First-principles data

1. H absorbed interstitially just under the Si-terminated IrSi(011) surface, axes b < a < c, the most weakly bound atom of an adsorbed layer of 10.2 H atoms/nm² (8 per cell), with the others left on the surface, most stable site 2.15 to 4.3 Å deep: BEEF-vdW on rescaled rev-vdW-DF2 geometries (remark: the same calculation in rev-vdW-DF2 missed its lab check on pure metals; a whole plane shifted sideways, so it may depend on the slab's size) energy relative to adsorbed H 1.58 eV
2. interstitial H in the subsurface of Si-terminated tetragonal MoSi2(112), hydrogen overlayer of 9.7 atoms/nm² (8 per cell), most loosely bound atom at its most stable interstitial site within a depth of 2.15 Å, others left adsorbed: BEEF-vdW on rescaled rev-vdW-DF2 geometries (remark: the same calculation in rev-vdW-DF2 missed its lab check on pure metals) energy relative to adsorbed H 1.12 eV